Q: What does rMS-RPBEl give for ScHfAg4 (P4/mmm)?
A: The average DOS within approximately ±0.4 eV of the Fermi level is 0.376 states/eV per atom.

Q: What does PBEsol give for Fr6H2BrF3 (Cm)?
A: The ΔH_f is -1.58 eV atom⁻¹.

Task: estimate the HSE06 result for neutral Cu_Ir in IrAgCu6 (P4/mmm) (periodic cell with 32 atoms).
Answer: average DOS within approximately ±0.4 eV of the Fermi level 0.262 states/eV per atom

Q: What does PBEsol give for a neutral La vacancy (site 2 of 3) in SrMg6La5 (C2/m) (24-atom cell, from the pure elements)?
A: The defect formation enthalpy ΔH_f is 1.66 eV.

Q: What does HSE06 give for MoRu2Al (110) (P4/mmm) (slab thickness = 4.2 Å) (remark: doubtful: it includes the strain energy of another functional's geometry)?
A: The E_surf is 2.64 J m⁻².

Task: estimate the HSE06 result for PtNi2Cu3 (010) (Cm) (slab thickness = 6.5 Å) (remark: doubtful).
Answer: workfunction 4.30 eV

Task: estimate the PET-OMat-S (machine-learned potential) result for Ga substituting for Sn in HgSnBi2 (Fm-3m) (1 in 8).
Answer: ΔE_sub 0.14 eV

Task: estimate the vdW-DF3-opt2 result for Hf3Zr14WP18 (C2).
Answer: average DOS within approximately ±0.4 eV of the Fermi level 0.525 states/eV per atom